r2SCAN ΔSCF run on amorphous In-Zn oxide (In:Zn = 1:2), defect-free, quenched sample 7 (remark: such values missed their lab check; a learned potential made the glass) finished: change in the mean binding-energy difference O 1s less In 3d (relative to crystalline In2O3) = 0.09 eV, change in the mean binding-energy difference O 1s less Zn 2p (relative to crystalline ZnO) = -0.54 eV